| Formula | Space group | Case | Functional | Remark | Aluminum-27 A-tensor principal value closest to zero [MHz] | Intermediate-magnitude principal value of the ²⁷Al hyperfine tensor [MHz] | ²⁷Al principal hyperfine constant Aii (largest in magnitude) [MHz] |
|---|---|---|---|---|---|---|---|
| AlN (aluminum nitride) | - | Mg_Al–H_i complex, charge -1, spin 1/2, about Cs symmetry, nucleus: Al with 4 N at 1.84 to 1.91 Å, 3.9 Å from the atom with the most spin, mean of 2 alike | HSE06 | this charge is never the stable one; the isotropic part lacks core polarization | 37.9 | 38.0 | 49.4 |
| alpha-Al2O3 | R-3c | Hf on Al's site next to Hf on Al's site, charge +1, spin 1/2, about D3 symmetry, nucleus: Al with 6 O at 1.83 to 2.00 Å, 3.51 Å from the atom with the most spin, mean of 6 alike | HSE06 | the isotropic part lacks core polarization | 1.76 | 1.78 | 2.88 |